## gaseous Ni(CO)2(NCMe), name: (acetonitrile)dicarbonylnickel
ωB97M-V//ωB97X-D3(BJ) results
remark: not checked against measurements; the double hybrid and the other functionals disagree
vertical ionization energy: 6.72 eV
adiabatic ionization energy: 6.17 eV

## gaseous IrH(PF3)3, name: hydridotris(trifluorophosphine)iridium
PBE0-D3(BJ)//ωB97X-D3(BJ) results
remark: not checked against measurements
vertical ionization energy: 8.90 eV
adiabatic ionization energy: 8.30 eV
vertical electron affinity: 1.26 eV
adiabatic electron affinity: 2.18 eV
anion vertical detachment energy: 3.23 eV

## gaseous Ga(O)Me, name: methyloxogallium
CCSD(T)//ωB97X-D3(BJ) results
remark: not checked against measurements
vertical ionization energy: 9.74 eV
adiabatic ionization energy: 9.46 eV
adiabatic electron affinity: 0.52 eV
anion vertical detachment energy: 1.31 eV

## gaseous CBr3I, name: tribromoiodomethane
CCSD(T)//ωB97X-D3(BJ) results
vertical ionization energy: 9.62 eV

## gaseous SeH(SMe), name: hydrido(methanethiolato)selenium
CCSD(T)//ωB97X-D3(BJ) results
remark: not checked against measurements
vertical ionization energy: 9.22 eV
adiabatic ionization energy: 8.36 eV
adiabatic electron affinity: 0.63 eV
anion vertical detachment energy: 1.76 eV

## gaseous SnCl(OH)2, name: chlorodihydroxotin
PBE0-D3(BJ)//ωB97X-D3(BJ) results
remark: not checked against measurements
vertical ionization energy: 9.22 eV
adiabatic ionization energy: 8.31 eV
vertical electron affinity: 2.49 eV
adiabatic electron affinity: 3.31 eV
anion vertical detachment energy: 3.94 eV

## gaseous BaO, name: barium monoxide
PBE0-D3(BJ)//ωB97X-D3(BJ) results
remark: not checked against measurements
vertical ionization energy: 6.79 eV
adiabatic ionization energy: 6.62 eV
vertical electron affinity: 0.41 eV
adiabatic electron affinity: 0.44 eV
anion vertical detachment energy: 0.45 eV

## gaseous i-Si4H10, name: isotetrasilane
B2GP-PLYP-D3(BJ)//ωB97X-D3(BJ) results
vertical ionization energy: 9.80 eV
adiabatic ionization energy: 8.91 eV

## gaseous ZrCl3(StBu), name: (tert-butanethiolato)trichlorozirconium
B2GP-PLYP-D3(BJ)//ωB97X-D3(BJ) results
remark: not checked against measurements
vertical ionization energy: 9.34 eV
adiabatic ionization energy: 8.90 eV
vertical electron affinity: 1.07 eV
adiabatic electron affinity: 1.46 eV
anion vertical detachment energy: 1.73 eV

## gaseous WO(OMe), name: methoxooxotungsten
r2SCAN-D4//ωB97X-D3(BJ) results
remark: not checked against measurements
vertical ionization energy: 8.43 eV
vertical electron affinity: 1.04 eV

## gaseous TaHCl4, name: tetrachlorohydridotantalum
PBE0-D3(BJ)//ωB97X-D3(BJ) results
remark: not checked against measurements
vertical ionization energy: 10.54 eV
adiabatic ionization energy: 9.44 eV
vertical electron affinity: 1.77 eV
adiabatic electron affinity: 2.09 eV
anion vertical detachment energy: 2.57 eV

## gaseous AsOF3, name: trifluorooxoarsenic
ωB97M-V//ωB97X-D3(BJ) results
remark: not checked against measurements
vertical ionization energy: 12.86 eV
adiabatic ionization energy: 12.09 eV
vertical electron affinity: 0.50 eV
adiabatic electron affinity: 2.16 eV
anion vertical detachment energy: 4.34 eV

## gaseous Ru(PhEt)(cod), name: (1,5-cyclooctadiene)(ethylbenzene)ruthenium
B2GP-PLYP-D3(BJ)//ωB97X-D3(BJ) results
remark: not checked against measurements
vertical ionization energy: 6.98 eV
adiabatic ionization energy: 6.41 eV

## gaseous Si(NH2), name: amidosilicon
PBE0-D3(BJ)//ωB97X-D3(BJ) results
remark: not checked against measurements
vertical ionization energy: 7.03 eV
adiabatic ionization energy: 6.96 eV

## gaseous V(NH2)2, name: diamidovanadium
CCSD(T)//ωB97X-D3(BJ) results
remark: not checked against measurements
vertical ionization energy: 7.27 eV
adiabatic ionization energy: 6.89 eV
vertical electron affinity: 0.28 eV

## gaseous TiCl(OMe)2, name: chlorodimethoxotitanium
B2GP-PLYP-D3(BJ)//ωB97X-D3(BJ) results
remark: not checked against measurements
vertical ionization energy: 7.38 eV
adiabatic ionization energy: 7.16 eV
vertical electron affinity: 0.27 eV